First-principles data

At the DFT-HSE06 level, Al6As3P2Sb (Pm) shows a calculated widest band gap in the vicinity of the Fermi level of 1.299 eV and a calculated E_LUMO − E_HOMO of 1.299 eV. According to rSCAN, V_P^× in CNb2P MAX phase (32-atom cell) has a density of states within about 0.4 eV of the Fermi energy of 0.361 states/eV per atom. According to r2SCAN+rVV10, a Ga2InNi2(0001) slab (P-3m1) (9.7 Å film) has a WF of 4.71 eV. According to DFT-PBEsol, an AuPd2V(11-20) slab (R3m) (6.9 Å film) has a surface energy of 1.85 J/m². At the DFT-HSE06 level, CuIn5Se8 (C2) shows a calculated widest band gap in the vicinity of the Fermi level of 1.028 eV and a calculated E_LUMO − E_HOMO of 1.028 eV. Measurements on CuIn5Se8 (phase not stated) find a band gap of 1.32 eV (ordered vacancy compound). According to DFT-PBEsol, N_O in uranium oxytelluride (P4/nmm) (1 in 8) has a density of states within about 0.4 eV of the Fermi energy of 1.666 states/eV per atom, a spin polarisation in the vicinity of the Fermi level of 90.42 %, a total spin moment per cell of 14.97 μB and a maximum local spin moment of 1.622 μB. At the DFT-PBEsol level, a C5Ta3TiV(110) slab (I4mm) (6.6 Å film) shows a surface energy of 1.71 J/m². According to WC, Ge2TaTiZr (Cmmm) has a density of states within about 0.4 eV of the Fermi energy of 0.526 states/eV per atom. According to DFT-r2SCAN, Cl_Br (site 2 of 2) in Br4F2Rb2Ta (C2/m) (1 in 16) has a lattice constant a of 9.530 angstrom, a unit-cell parameter b of 10.52 angstrom, a unit cell dimension c of 7.011 angstrom, an average distance from the dopant atom to the nearest neighboring atom of 2.432 angstrom and a change in average atomic volume of -0.706 %. According to r2SCAN+rVV10, V_As^× (next to 1 B) in Al3As5B2 (Cm) (30-atom cell) has a total spin moment per cell of 1 μB and a maximum local spin moment of 0.176 μB. At the rev-vdW-DF2 level, AgO3Te (C2/m) shows a density of states within about 0.4 eV of the Fermi energy of 0.419 states/eV per atom. At the DFT-PBEsol level, Ag3Cd2CuGe2S4Se4 (C2) shows a formation enthalpy of -0.31 eV per atom.